DFT results

Compound; Space group; Method; Remark; Net moment [μB per atom]
LaLuIrO6; P312; r2SCAN; -; 0.00
Ca2WC2; Pnma; r2SCAN; -; 0.00
YMg2Ag3; P-3m1; r2SCAN; -; 0.00
ScGdF6; Fm-3m, no. 225; r2SCAN; the magnetic order is undecided; 0.88
Cs3AlO3; P21/c; r2SCAN; -; 0.00
NpOF3; R3m; r2SCAN+D4; the magnetic order is undecided; 0.40
TiLuGe; P4/nmm, no. 129; r2SCAN; -; 0.17
As2TeSe2; Cm, no. 8; HSE06+D3; -; 0.00